1. low-density amorphous structure of InGaZnO₄ at 5.24 grams per cubic centimetre, O atom (bonded to 1 Ga and 2 Zn at 1.81 to 1.93 Å), pristine structure from quench run 6: LAK on r2SCAN geometries (remark: such values missed their lab check; a learned potential made the glass) oxygen-17 quadrupolar coupling C_Q 4.29 MHz